MoZr3C2N2 (No. 187) by rev-vdW-DF2 => DOS near E_F (about ±0.2 eV) 0.260 states/eV per atom